BaLa₂ZnSe₅ (I4/mcm, no. 140) / HSE / calculated minimum direct band gap 1.691 eV
HfVPtS6 (P3m1) / r²SCAN / largest local magnetic moment (spin contribution) 1.319 μB